DFT results

Sr3W2O9 in C2/c by DFT-r2SCAN -> shear modulus 63 GPa, Young's modulus 158 GPa
rhombohedral ScIn7O12 in R3, no. 146 by DFT-r2SCAN -> shear modulus 70 GPa, Young's modulus 186 GPa
Sc5As4S2 in C2/m by DFT-r2SCAN -> shear modulus 44 GPa, Young's modulus 109 GPa
δ′-dititanium nitride by DFT-r2SCAN -> shear modulus 115 GPa, Young's modulus 287 GPa
rhombohedral Hf35TlSn3GeC28Sb10 in R3, no. 146 by DFT-r2SCAN -> shear modulus 37 GPa, Young's modulus 90 GPa
tetragonal HgZn2BeTe4 in I-42m, no. 121 by r²SCAN+rVV10 -> shear modulus 25 GPa, Young's modulus 65 GPa
trigonal Ti2CBi2 in P-3m1, no. 164 by r²SCAN+rVV10 -> shear modulus 33 GPa, Young's modulus 85 GPa
YLF (YLF) by r²SCAN+rVV10 -> shear modulus 33 GPa, Young's modulus 89 GPa [measured: shear modulus = 32 GPa, Young's modulus = 75 GPa (tetragonal, single crystal, 300 K)]
orthorhombic NbGaSi in Cmcm, no. 63 by DFT-r2SCAN -> shear modulus 113 GPa, Young's modulus 274 GPa
tetragonal Ca2Cd2ZrSi3O12 in I41/acd, no. 142 by DFT-r2SCAN -> shear modulus 56 GPa, Young's modulus 150 GPa
Co2Al9 in P21/c by DFT-r2SCAN -> shear modulus 83 GPa, Young's modulus 201 GPa
trigonal CaMg3Te4 in P-3m1, no. 164 by r²SCAN+rVV10 -> shear modulus 7 GPa, Young's modulus 20 GPa
cubic Sc3Hf3Pd2Al4 in F-43m, no. 216 by DFT-r2SCAN -> shear modulus 61 GPa, Young's modulus 155 GPa
rhombohedral Cs2Ba2SrO4 in R3m, no. 160 by r²SCAN+rVV10 -> shear modulus 16 GPa, Young's modulus 42 GPa
Eu2BiO in I4/mcm by r²SCAN+rVV10 -> shear modulus 25 GPa, Young's modulus 64 GPa
orthorhombic ZnSiP2 (zinc silicon phosphide) in Pna21, no. 33 by DFT-r2SCAN -> shear modulus 58 GPa, Young's modulus 145 GPa
orthorhombic Tc8NiPd in Amm2, no. 38 by DFT-r2SCAN -> shear modulus 144 GPa, Young's modulus 373 GPa
hexagonal W4IrC3 in P-6m2, no. 187 by DFT-r2SCAN -> shear modulus 246 GPa, Young's modulus 608 GPa
orthorhombic BaCo2Si2 in Pnma, no. 62 by DFT-r2SCAN -> shear modulus 24 GPa, Young's modulus 64 GPa
orthorhombic La2Pa2TiN5 in Immm, no. 71 by DFT-r2SCAN -> shear modulus 83 GPa, Young's modulus 207 GPa
In2TeS4 in I4/m by r²SCAN+rVV10 -> shear modulus 18 GPa, Young's modulus 45 GPa
tetragonal Pt8Al in I4/mmm, no. 139 by DFT-r2SCAN -> shear modulus 77 GPa, Young's modulus 211 GPa
johannsenite (CaMnSi2O6) by r²SCAN+U -> shear modulus 58 GPa, Young's modulus 147 GPa
monoclinic tantalum trisulfide by r²SCAN+rVV10 -> shear modulus 32 GPa, Young's modulus 79 GPa [measured: TaS3 (orthorhombic, C2221): Young's modulus = 350 GPa (298 K, along chain axis, vibrating reed)]
monoclinic HfSiPO2N3 in P21/c, no. 14 by DFT-r2SCAN -> shear modulus 99 GPa, Young's modulus 252 GPa
tetragonal Mg14SnSe16 in I4/mmm, no. 139 by r²SCAN+rVV10 -> shear modulus 43 GPa, Young's modulus 104 GPa
rhombohedral Cu4GeSe4 in R3m, no. 160 by DFT-r2SCAN -> shear modulus 24 GPa, Young's modulus 62 GPa
TaPd17Zn7Al7 in F-43m by DFT-r2SCAN -> shear modulus 36 GPa, Young's modulus 100 GPa
tetragonal LuOI (lutetium oxyiodide) in P4/nmm, no. 129 by DFT-r2SCAN -> shear modulus 20 GPa, Young's modulus 48 GPa
monoclinic AsO2 (arsenic dioxide) in P21, no. 4 by r²SCAN+rVV10 -> shear modulus 12 GPa, Young's modulus 31 GPa
Th3As3Te in R3c by DFT-r2SCAN -> shear modulus 43 GPa, Young's modulus 112 GPa
InGa2Al3As6 in P31m by DFT-r2SCAN -> shear modulus 42 GPa, Young's modulus 105 GPa